When Br_{Te} in Bi3SbTe6 [R-3m, No. 166] (chemically ordered alloy, 3a site, 6 Bi neighbors, mean bond length 3.26 Å) is calculated with HSE06 (remark: a further charge may be stable; this method missed its lab check), the max. stable charge state q is 1 e and the lowest stable defect charge state is 0.00 e. When an O atom (bonded to 1 In and 2 Ga; 2.60 Å from the defect) at interstitial H (charge -1; as H on metal; nearest metals In at 1.8 Å, In at 2.0 Å, Ga at 2.8 Å, Ga at 2.8 Å and In at 3.2 Å) in a-InGaO (In:Ga = 1:5) is calculated with LAK on r2SCAN geometries (remark: such values missed their lab check; a learned potential made the glass; usually not the lowest form at this charge; includes a lasting rearrangement of the glass), the oxygen-17 quadrupolar coupling C_Q is 4.48 MHz. When an O atom (bonded to 1 In, 1 Ga and 2 Zn; 2.93 Å from the defect) at an O vacancy holding one H (charge -1; as H on metal; the missing O was bonded to 1 In, 1 Ga and 2 Zn; nearest metals Ga at 1.9 Å, Zn at 2.1 Å, In at 2.4 Å, Zn at 2.6 Å and In at 3.3 Å) in amorphous mixed oxide of indium, gallium and zinc in the atomic proportions 1:1:4 is calculated with HSE06 on r2SCAN geometries (remark: such values missed their lab check; a learned potential made the glass; it may ionize in a larger cell; metals trap two of the electrons, and in HSE06 such forms are almost never as stable as charge +1), the oxygen-17 quadrupolar coupling C_Q is -2.55 MHz. We ran HSE06 on r2SCAN geometries on an additional silver atom in the amorphous TiO2 matrix (mean over the most stable site of each cell) (remark: not checked against measurements; a learned potential made the glass; charge or spin leaves the guest in some cells) and found that its ε(+2/+1) − E_v is 1.28 eV.